1. MgCd3SeTe3 [R3m]: r2SCAN mean atomic volume 33.0 Å³ per atom